We ran GGA-PBEsol on Fe2Co3Ni3 in Fmmm (-3% uniaxial strain along [010]) and found that its density of states within about 0.2 eV of the Fermi level is 0.869 states/eV per atom, its spin polarisation near the Fermi level is -57.30 %, its largest spin moment on one atom is 2.637 μB, its energy relative to the unstrained cell is 4.499 meV/atom and its uniaxial stress, positive in tension is -4.102 GPa.

When C$_{2}$MoW in P6$_{3}$/mmc (+0.75% biaxial strain in the (0001) plane) is calculated with GGA-PBEsol, the density of states within about 0.2 eV of the Fermi level is 0.295 states/eV per atom, the energy relative to the unstrained cell is 2.856 meV/atom and the mean in-plane stress, positive in tension is 5.806 GPa.

We ran LDA on Ge2V2Te5 in P-3m1 (-1.5% biaxial strain in the (0001) plane) and found that its density of states within about 0.2 eV of the Fermi level is 0.899 states/eV per atom, its spin polarisation near the Fermi level is 95.60 % and its largest spin moment on one atom is 2.523 μB.

When LaOs3Pb2 in P6/mmm (at 3 GPa) is calculated with TPSS, the density of states within about 0.2 eV of the Fermi level is 1.218 states/eV per atom.

When AlAuCuLi in F$\bar{4}$3m is calculated with GGA-PBE, the density of states within about 0.2 eV of the Fermi level is 0.259 states/eV per atom and the mean Fermi velocity is 11.83 10⁵ m/s.

We ran LDA on CSi$_{5}$ in I$\bar{4}$m2 (-2% uniaxial strain along [001]) and found that its density of states within about 0.2 eV of the Fermi level is 0.050 states/eV per atom.

We ran GGA-PBEsol on CoNi$_{2}$PtSi$_{4}$ in Pm (-1% uniaxial strain along [001]) and found that its density of states within about 0.2 eV of the Fermi level is 0.274 states/eV per atom, its energy relative to the unstrained cell is 0.750 meV/atom and its uniaxial stress, positive in tension is -1.849 GPa.

When TaWCN in R3m is calculated with r²SCAN, the density of states within about 0.2 eV of the Fermi level is 0.293 states/eV per atom and the mean Fermi velocity is 7.055 10⁵ m/s.

When CuS in P4$_{2}$/mmc (+1% uniaxial strain along [110]) is calculated with LDA, the density of states within about 0.2 eV of the Fermi level is 0.389 states/eV per atom, the mean Fermi velocity is 6.302 10⁵ m/s, the energy relative to the unstrained cell is -0.163 meV/atom and the uniaxial stress, positive in tension is -0.293 GPa.

We ran GGA-PBE on B$_{2}$NSb in R3m and found that its density of states within about 0.2 eV of the Fermi level is 0.201 states/eV per atom and its mean Fermi velocity is 4.146 10⁵ m/s.

We ran PBE+D3 on B$_{3}$Ga$_{2}$N$_{4}$P in R3m and found that its density of states within about 0.2 eV of the Fermi level is 0.146 states/eV per atom.

We ran GGA-PBEsol on SiGe in I-4m2 and found that its density of states within about 0.2 eV of the Fermi level is 0.363 states/eV per atom and its mean Fermi velocity is 13.20 10⁵ m/s.

When GeSiTi in C2/c (+2% uniaxial strain along [001]) is calculated with GGA-PBE, the density of states within about 0.2 eV of the Fermi level is 0.391 states/eV per atom, the energy relative to the unstrained cell is 4.994 meV/atom and the uniaxial stress, positive in tension is 5.266 GPa.

When GeLi$_{2}$Zn in F$\bar{4}$3m is calculated with AM05 (remark: doubtful), the density of states within about 0.2 eV of the Fermi level is 0.030 states/eV per atom.

When B4N2AsP in P1 (+2% uniaxial strain along [001]) is calculated with GGA-PBE, the density of states within about 0.2 eV of the Fermi level is 0.138 states/eV per atom, the energy relative to the unstrained cell is 2.764 meV/atom and the uniaxial stress, positive in tension is 4.236 GPa.

When LaPt$_{4}$Si$_{4}$Y in Cmmm (+1% uniaxial strain along [100], other dimensions held) is calculated with optB88-vdW, the density of states within about 0.2 eV of the Fermi level is 0.362 states/eV per atom.